Calculated properties

| Formula | Symmetry | Case | Theory | Result |
|---|---|---|---|---|
| Mg₄TaNbN₆ | Cm | pressurized to 10 GPa | PBEsol | average volume per atom 11.5 Å³ per atom |
| W6GeSi2 | P-62m | - | PET-OMat-S (machine-learned potential) | heat of formation 0.11 eV atom⁻¹ |